{"compound": "rhombohedral sodium chloride (Na4Cl)", "space_group": "#166", "system": "(01-18) slab", "method": "r²SCAN", "remark": "perhaps lowered by a distortion", "surface energy [J/m2]": 0.22}
{"compound": "GaAsHI", "space_group": "P3m1", "method": "r²SCAN", "electronic permittivity by r2SCAN": 6.63}
{"compound": "monoclinic Na2MgSiS4", "space_group": "#7", "system": "(101) slab", "method": "r²SCAN+rVV10", "surface energy [J/m2]": 0.44}
{"compound": "orthorhombic Sc6O5N", "space_group": "#47", "method": "r²SCAN", "shear modulus [GPa]": 125, "Young's modulus [GPa]": 309}
{"compound": "tetragonal Al2SiO5", "space_group": "#141", "measured": "Al2SiO5 (sillimanite, Pnma): bulk modulus 171 GPa (300 K)", "method": "r²SCAN", "bulk modulus [GPa]": 224}
{"compound": "cubic lithium indium aluminum sulfide (LiIn4AlS8)", "space_group": "#216", "method": "MPB, on r²SCAN with the gap of HSE06", "shortest wavelength at which a waveguide's dispersion is anomalous [nm]": 739}
{"compound": "orthorhombic beryllium gallium tin oxide (BeGa2SnO6)", "space_group": "#62", "method": "HSE06", "net magnetic moment [μB/atom]": 0.00}
{"compound": "trigonal Sr10(AsO4)6(O2)", "space_group": "#147", "system": "temperature: 300", "method": "r²SCAN", "lattice thermal conductivity along c at 300 K by the Boltzmann equation in r2SCAN [W/(m K)]": 1.02}
{"compound": "orthorhombic cesium bismuth antimonide (Cs2BiSb)", "space_group": "#19", "system": "temperature: 300", "method": "r²SCAN+rVV10", "lattice thermal conductivity along c at 300 K by the Boltzmann equation in r2SCAN [W/(m K)]": 0.20}
{"compound": "Ba2InUS6", "space_group": "Pmn21", "method": "r²SCAN", "net magnetic moment [μB/atom]": 0.00}
{"compound": "monoclinic magnesium aluminum fluoride (MgAlF5)", "space_group": "#15", "method": "HSE06", "calculated least direct gap [eV]": 9.38}
{"compound": "orthorhombic chromium ruthenium boride (Cr2RuB12)", "space_group": "#58", "method": "time-dependent r²SCAN", "main peak of electron energy loss by TDDFT [eV]": 26.4}